{"compound": "Y2O3 (amorphous)", "system": "one Ar atom, site of lowest insertion energy in one supercell, nearest atom of the unperturbed glass 2.14 Å from its center, tightest contact Ar–Y 2.73 Å", "method": "PBE0-D3(BJ) on r2SCAN+rVV10 geometries", "remark": "not checked against measurements; a learned potential made the glass; bonds of the glass change", "insertion energy (from the gas phase, negative when bound) [eV]": 1.24}
{"compound": "SiH3CH3 adsorbed on Ru/Si-terminated CsCl-type RuSi(110) precovered with 8.2 CH3 per nm²", "system": "0.97 nm² cell", "method": "r2SCAN+rVV10//rev-vdW-DF2", "remark": "the same calculation in rev-vdW-DF2 missed its lab check on clean surfaces; the surface itself rearranges; the layer rearranges into a higher form than its reference, and a lower one may exist; it may split as it lands", "coverage-induced change in adsorption energy from the clean surface (positive if weaker) [eV]": 1.54}